{"compound": "C2CuLiN2", "space_group": "#166", "method": "r2SCAN meta-GGA", "magnetic moment per atom [Bohr magnetons per atom]": 0.00}